Relaxed structures from a DFT study of N on O's site near the interface of amorphous Al2O3 on amorphous InGa3Zn2O8

They can include metastable forms and reference structures, such as a clean host or a free molecule. Learned potentials proposed many of the starting structures, and made any amorphous part.

A periodic cell (Al104Ga60In20NO315Zn40, charge +4, net moment 1 μB), relaxed in HSE06:
540
Lattice="11 11 0 -11 11 0 0 0 25.3497" pbc="T T T"
Ga -2.616 3.933 0.229
O -3.127 9.37 0.199
O 7.88 9.374 0.224
O 0.297 9.917 0.279
Ga -2.663 14.961 0.288
O 0.281 20.898 0.299
In 2.534 3.901 0.414
In 2.554 14.877 0.408
Zn -3.543 11.282 0.606
O -5.38 7.178 0.66
O 5.593 7.197 0.651
Zn 7.549 11.312 0.709
Zn -7.407 11.681 0.665
Zn 3.624 11.663 0.672
Ga -1.409 9.097 0.921
Ga 5.553 16.223 0.929
Ga -5.46 16.252 0.937
Ga -1.411 20.088 0.934
Ga 3.46 7.341 0.972
Ga 3.437 18.315 0.986
O -2.033 5.491 1.134
O 3.69 5.47 1.129
O -2.035 16.506 1.135
O 3.698 16.451 1.12
In -0.011 6.193 1.209
O 1.527 7.714 1.16
O -5.152 14.196 1.188
O 5.81 14.17 1.192
O 1.524 18.723 1.197
In 0 17.201 1.253
O -2.015 2.853 1.608
O -2.009 13.869 1.626
O 0.359 0.995 1.747
Zn -0.07 2.88 1.661
O -7.714 10.127 1.74
O 0.37 12.022 1.731
O -7.998 13.305 1.667
O 2.991 13.284 1.676
Zn -0.06 13.902 1.666
O 3.291 10.121 1.76
Zn -9.557 9.699 1.908
Zn 1.458 9.65 1.887
O -2.008 10.525 2.154
O 8.979 10.543 2.156
O 6.269 11.338 2.187
O -4.7 11.354 2.177
O 0.769 4.484 2.311
O -1.116 7.796 2.306
O -1.125 18.799 2.334
O 0.753 15.491 2.353
Ga -4.954 13.091 2.601
Ga 6.036 13.082 2.613
O -7.043 7.811 2.727
O -4.996 5.494 2.758
Zn -2.679 6.405 2.753
O 3.938 7.814 2.757
O -5.011 16.528 2.774
Zn -2.695 17.435 2.751
O -3.741 7.999 3.056
O 7.234 8.008 3.087
Ga -0.682 11.381 3.091
Ga 10.296 11.387 3.131
Zn -2.344 3.657 3.281
Ga -5.365 7.269 3.274
Zn -2.338 14.673 3.299
Ga 5.61 7.293 3.351
Ga -7.137 9.904 3.442
In -3.693 9.998 3.445
Ga -8.179 13.016 3.446
Ga 3.853 9.886 3.473
In 7.276 10.009 3.471
Ga 2.818 12.999 3.455
O 0.375 9.831 3.577
O 0.365 20.836 3.607
O -6.345 13.553 3.84
O 0.929 6.729 3.884
O 7.268 13.418 3.948
O 4.641 13.527 3.854
Zn -6.252 15.591 3.869
Zn 4.774 15.563 3.874
O 0.933 17.729 3.911
Ga -0.31 8.08 3.951
O -3.748 13.434 3.971
Ga -0.303 19.083 3.978
Ga 1.249 4.825 4.056
O -8.136 11.363 4.145
Ga 1.266 15.824 4.088
O 2.857 11.349 4.165
Zn 2.801 18.131 4.226
O -1.006 1.808 4.305
O -2.316 5.229 4.299
Zn 2.78 7.14 4.268
O -0.998 12.79 4.273
O -2.312 16.256 4.293
O -5.565 9.785 4.375
O 5.412 9.753 4.418
O 1.754 2.965 4.553
O 1.749 13.939 4.583
O 3.095 5.22 4.667
O 3.107 16.209 4.65
O -8.037 8.906 4.958
O 2.943 8.9 5.027
O 8.578 10.648 4.986
O -2.456 10.659 5.037
O -5.815 7.201 5.1
Zn -9.396 10.315 5.117
Zn 1.571 10.306 5.105
O 5.157 7.215 5.178
Ga -2.684 12.507 5.198
Ga 8.293 12.496 5.222
Ga -5.499 13.491 5.529
O -0.975 8.036 5.632
Ga 5.456 13.437 5.558
O 5.876 15.239 5.607
O -5.102 15.296 5.605
O -0.991 18.995 5.654
O 0.509 4.698 5.801
Zn -0.261 13.865 5.826
O 0.526 15.672 5.832
Zn -0.33 2.924 5.852
Ga -6.381 8.817 5.887
Ga 4.585 8.826 5.981
O 6.626 12.159 6.146
In -3.22 4.962 6.183
O -4.322 12.263 6.243
In -3.215 16.026 6.168
Zn 4.775 5.857 6.427
Zn 4.771 16.853 6.36
O -2.262 2.845 6.507
In 2.426 3.866 6.477
O -2.206 13.854 6.467
In 2.429 14.824 6.517
Zn -0.273 6.335 6.56
Zn -0.276 17.297 6.58
In 9.078 9.54 6.715
In -1.915 9.552 6.746
O 0.568 10.304 6.713
O 4.019 13.388 6.742
O -6.955 13.452 6.69
O 0.579 21.243 6.71
O -6.496 10.417 6.923
O 4.511 10.398 7.026
O -3.931 9.19 7.249
O 7.071 9.149 7.293
Ga -4.745 10.813 7.331
O 0.94 2.488 7.449
O -1.841 5.73 7.447
Ga 6.284 10.793 7.361
O 1.294 7.047 7.495
O 0.924 13.414 7.479
O -1.844 16.692 7.478
O 1.263 18.02 7.53
O -4.712 5.979 7.612
O -6.826 7.986 7.646
O 3.6 5.063 7.749
Zn -9.585 11.61 7.733
Zn 1.611 11.588 7.678
O 3.623 16.048 7.705
O -4.727 16.987 7.698
O 4.19 8.003 7.817
Ga 0.834 8.745 7.778
Ga 0.801 19.715 7.813
O 8.875 11.241 8.085
In -3.038 13.247 8.343
O -2.266 11.278 8.37
Ga -6.636 12.893 8.388
O -0.911 8.815 8.457
Ga -7.239 9.691 8.521
Ga 4.435 12.872 8.452
In 8.018 13.17 8.475
O -0.938 19.825 8.523
Zn 2.817 6.665 8.722
In -4.871 7.775 8.706
Ga 3.847 9.731 8.705
O -4.958 12.108 8.727
O 6.107 12.105 8.719
Zn 2.858 17.656 8.651
In 6.134 7.793 8.818
O -7.918 11.69 8.817
O 2.013 9.5 8.919
O 3.128 11.704 8.908
Ga -5.624 15.803 8.941
Ga 5.411 15.789 8.88
O -3.905 3.953 9.024
O -9 9.426 8.966
O -3.938 14.944 9.092
Ga 0.354 2.725 9.211
Zn -2.22 5.043 9.168
Ga 0.31 13.672 9.237
Zn -2.35 16.165 9.229
O -1.363 3.194 9.553
O -5.718 9.54 9.577
O -1.445 14.114 9.586
O -6.56 14.244 9.626
O 4.463 14.271 9.63
O 0.242 0.857 9.712
O 5.434 9.636 9.711
Ga 9.581 10.895 9.791
O 1.544 14.909 9.849
O 1.555 3.944 9.909
O -6.188 6.269 9.884
Ga -1.557 7.911 9.894
O 0.151 11.894 9.938
O 4.786 6.218 10.034
O -3.298 7.435 9.986
Ga -1.5 10.977 10.026
O -3.261 18.192 9.997
Ga -1.557 18.861 9.955
Zn -9.082 11.029 10.334
Zn 1.846 10.982 10.346
O -1.08 6.21 10.406
Zn -5.121 11.115 10.405
O -1.012 17.182 10.464
Zn 6.295 11.205 10.577
O 8.216 11.974 10.568
O 2.128 17.889 10.628
O 1.978 6.862 10.663
Ga 3.068 3.347 10.818
Ga 3.05 14.312 10.795
O -1.205 9.43 11.041
O -1.292 20.427 11.023
In 0.604 5.386 11.221
O -2.889 11.818 11.154
In 0.744 16.411 11.183
O 2.904 9.746 11.361
O -8.085 9.843 11.406
O 2.455 12.712 11.503
O -8.51 12.75 11.55
Zn -3.139 6.236 11.599
In -1.865 2.561 11.678
In -1.786 13.682 11.682
Ga 4.382 17.334 11.671
Zn -3.145 17.22 11.812
Ga 4.468 6.25 11.852
Ga 2.159 8.211 11.921
Ga 2.167 19.284 11.857
O 3.547 15.636 12.008
O -0.028 3.533 12.124
O -2.83 4.406 12.108
O 3.684 4.508 12.143
O -5.566 11.733 12.148
O 5.32 12.014 12.069
O -0.011 14.629 12.102
O -4.934 6.8 12.321
O -2.983 15.318 12.309
O 6.092 6.811 12.483
Zn 3.686 11.111 12.474
Zn -7.356 11.157 12.598
O -0.675 1.113 12.849
Ga 1.082 1.615 12.798
Ga -3.858 11.644 12.804
Ga 1.148 12.515 12.818
O -7.477 7.498 12.899
Ga -1.137 9.039 12.88
O -0.663 12.16 12.921
Ga -1.168 20.04 12.864
O 3.46 7.376 12.987
O -2.459 7.748 12.954
O -2.503 18.741 13.049
O 0.626 19.323 12.984
O 0.606 8.307 13.069
O 0.823 16.678 13.309
O 0.583 5.669 13.37
Ga 6.174 12.871 13.406
Ga -4.211 8.034 13.451
O 2.015 11.042 13.544
Ga 6.724 8.2 13.551
O -9.033 11.171 13.588
O 8.012 13.07 13.581
O -4.011 10 13.741
O 5.99 14.685 13.741
Zn 4.088 15.127 13.747
Al -3.185 4.11 13.804
O 6.556 9.985 13.77
O -3.03 13.034 13.765
Al 0.306 15.103 13.846
Zn 3.386 3.935 13.896
Al 0.076 4.075 13.873
O 1.5 2.93 14.043
O 1.486 13.805 14.027
Al -2.944 14.898 14.006
Al 0.762 18.094 14.296
Al 0.568 7.083 14.369
O 9.733 10.021 14.415
O -1.265 10.006 14.467
O -5.743 13.537 14.508
O -1.535 3.971 14.585
Ga 9.428 11.937 14.552
O -1.302 15.033 14.599
O -3.486 5.692 14.722
Al -7.22 7.566 14.683
Ga -1.318 11.976 14.686
N -5.88 12.42 14.688
Al 3.696 7.449 14.802
O 4.105 5.638 15.014
O -5.262 7.66 14.99
O -3.619 16.266 14.974
O 4.22 16.756 14.982
O 5.78 7.554 15.111
O 3.424 9.24 15.109
O -7.583 9.36 15.085
O 5.538 12.354 15.119
Al -8.97 10.542 15.194
Al 2.128 10.487 15.179
Al 6.488 10.825 15.289
O 2.174 17.924 15.299
O -0.645 18.277 15.309
O 1.995 6.868 15.352
Al -5.095 5.759 15.527
O -0.791 7.35 15.479
Al -3.666 10.058 15.485
O 3.374 14.482 15.534
Al 5.769 5.824 15.717
O -0.417 1.945 15.829
O 3.071 3.545 15.803
Al 1.637 13.566 15.823
O 0.936 15.356 15.843
Al -2.232 17.519 15.758
Al 1.422 2.522 15.887
O 0.67 4.348 15.891
Al 2.278 5.228 15.929
Al -2.413 6.612 15.888
O 8.079 11.372 15.88
O -0.286 12.973 15.935
Al 2.61 16.215 15.859
Al -0.984 20.003 15.915
O 0.769 9.701 16.049
O -2.654 11.378 15.973
O -2.674 19.259 16.038
O 0.727 20.666 16.032
O -2.891 8.503 16.056
Al -0.946 9.082 16.061
O -8.678 12.016 16.12
O 2.428 11.987 16.054
Al 4.865 13.71 16.167
Al -1.173 3.593 16.369
O -5.142 9.855 16.429
Al -0.995 14.671 16.395
O 5.795 9.77 16.496
O 5.88 15.172 16.473
Al 4.15 9.284 16.745
Al -6.844 9.532 16.688
Al 6.707 8.248 16.752
O -2.798 14.004 16.753
O -1.996 5.184 16.92
Al -4.743 8.143 16.917
O -5.36 15.348 16.859
O -1.84 16.254 16.923
O 4.11 7.559 17.036
O 8.149 13.848 16.972
O -4.15 6.436 17.057
O -4.107 17.438 17.131
O -6.645 7.815 17.151
Al -6.938 14.723 17.248
Al -3.572 15.531 17.292
Al -3.618 4.381 17.381
Al -2.861 12.381 17.421
Al 8.015 12.175 17.462
O 3.016 10.191 17.615
O 2.747 16.394 17.596
O 2.785 5.16 17.68
O -8.024 10.272 17.653
O 4.453 12.99 17.679
O 1.557 2.622 17.82
Al 1.285 9.656 17.778
O 1.719 13.637 17.763
Al 1.203 20.642 17.773
Al 2.842 12.048 17.911
O -0.723 9.184 18.053
O -4.32 11.889 18.139
Al -8.356 12.054 18.068
O -6.795 13.218 18.098
O -0.676 20.111 18.108
O -0.647 3.498 18.22
Al 2.966 6.974 18.22
O 1.507 7.961 18.21
O -0.533 14.523 18.18
Al 3.047 18.062 18.164
O 1.564 18.991 18.221
O 6.611 11.576 18.323
O -1.48 11.939 18.446
Al 1.387 15.401 18.366
Al 1.165 4.274 18.509
O 0.244 5.759 18.527
O 6.973 8.546 18.475
O -10.098 11.246 18.509
O 1.05 11.255 18.544
O 9.408 11.806 18.461
Al 0.1 12.868 18.495
Al -0.093 1.808 18.586
O -4.151 8.496 18.551
O 0.287 16.764 18.585
Al -1.452 5.103 18.922
Al -0.135 7.467 18.942
Al -1.383 16.103 18.936
Al -3.64 6.829 19.004
O -1.889 6.917 18.998
O -3.327 15.819 19.033
Al -3.592 17.854 18.952
Al -0.093 18.459 18.972
O -3.412 4.857 19.068
O -1.852 17.899 19.085
Al 5.271 12.546 19.224
Al -5.444 12.706 19.152
Al 9.598 10.255 19.347
Al -1.439 10.378 19.305
Al 6.496 10.047 19.434
O -6.337 9.336 19.632
O 4.825 9.331 19.631
Al -4.619 9.868 19.692
O 3.535 11.922 19.653
O 3.567 6.75 19.812
O 3.585 17.772 19.791
O -8.07 11.861 19.896
O 1.954 4.248 20.14
O 6.085 6.435 20.07
O 6.118 13.906 20.128
O 2.022 15.26 20.084
O -4.936 6.442 20.151
O 8.104 10.089 20.222
O -2.931 10.254 20.181
O 0.625 12.926 20.213
O -4.756 13.936 20.227
O 0.457 1.948 20.255
Al -9.804 11.203 20.436
Al 1.115 11.178 20.445
O 2.2 9.743 20.549
O -5.32 11.503 20.465
O -1.121 4.777 20.639
O 0.31 7.503 20.646
Al -6.063 7.816 20.622
Al 5.039 7.828 20.649
O -8.881 9.623 20.608
O 5.846 11.456 20.628
Al -4.688 15.714 20.561
Al 6.235 15.688 20.574
O -0.444 10.364 20.731
Al 3.888 10.448 20.666
Al -7.26 10.458 20.668
O -1.083 15.741 20.66
O 0.286 18.465 20.707
O -0.406 21.372 20.748
Al 3.043 5.485 20.902
Al 3.064 16.492 20.858
Al 1.433 14.035 21.248
Al 1.36 2.983 21.297
O -4.6 8.787 21.296
O 4.485 4.572 21.376
O 4.488 15.576 21.395
Al 0.14 5.854 21.542
Al 1.827 8.177 21.538
O 6.389 8.618 21.547
Al 6.719 12.804 21.487
Al 0.16 16.819 21.549
Al -4.274 12.724 21.593
Al 1.808 19.129 21.574
O -7.295 8.178 21.908
O 3.696 8.229 21.865
Al 7.756 9.578 21.884
Al -3.242 9.705 21.872
O -3.679 4.864 22.03
O 1.888 6.27 21.96
O 8.391 13.349 21.977
O -2.594 13.402 21.995
O -3.667 15.933 22.047
O 1.913 17.233 21.958
Al -1.979 4.207 22.139
Al -1.996 15.258 22.115
O 1.135 11.432 22.234
O -9.874 11.451 22.246
O -8.247 13.511 22.332
O 2.802 13.457 22.256
O 0.413 3.976 22.381
O 0.502 14.962 22.391
O -7.017 10.939 22.46
O 4.025 10.933 22.458
Al -0.257 10.251 22.574
Al -0.234 21.203 22.551
O -1.119 6.09 22.748
O -1.798 9.143 22.712
O -3.959 11.15 22.685
Al -6.758 14.398 22.684
Al 4.258 14.369 22.669
O -1.761 20.042 22.692
O 7.236 11.106 22.831
O 5.745 13.434 22.839
O -1.105 16.963 22.83
O -5.279 13.466 22.862
O 0.908 8.871 23.018
Al -8.424 11.849 23.046
Al 2.602 11.826 23.03
O 0.922 19.84 23.058
O 5.099 6.418 23.338
Al -4.294 5.758 23.438
O -5.857 6.399 23.352
Al -4.327 16.808 23.443
Al -1.649 7.53 23.524
Al -6.704 7.878 23.505
Al 4.305 7.935 23.473
Al -5.565 10.805 23.487
Al 5.495 10.825 23.492
Al 8.565 12.356 23.464
Al -1.637 18.471 23.547
Al -2.15 12.815 23.61
O 10.065 11.474 23.863
O -0.881 11.591 23.888
O -1.669 3.806 23.954
O -3.323 7.148 23.975
O -5.493 9.123 24.047
O -1.631 14.632 23.973
O -3.32 18.147 24.02
Al 0.093 3.964 24.081
O 5.492 9.159 24.1
Al 0.145 15.003 24.077
O -6.854 14.499 24.446
O 4.146 14.48 24.42
O 2.974 8.045 24.62
O 2.973 19.011 24.646
O -8.839 11.545 24.693
O 2.191 11.554 24.68
O -4.281 4.594 24.829
Al 1.141 8.419 24.766
Al -5.217 13.578 24.762
Al 5.798 13.576 24.769
O -4.272 15.633 24.827
Al 1.135 19.405 24.798
O -5.794 11.835 24.905
O 5.197 11.853 24.889
O -3.398 12.932 24.862
O 7.612 12.902 24.862
O 0.991 5.154 24.99
O -0.645 7.74 24.97
Al -4.329 8.192 25.028
Al 6.668 8.22 25.046
O 1.003 16.183 25.02
O -0.639 18.704 24.994
O 0.573 2.592 25.074
O 0.637 13.632 25.083
Al 0.453 0.748 25.224
Al 0.504 11.772 25.238
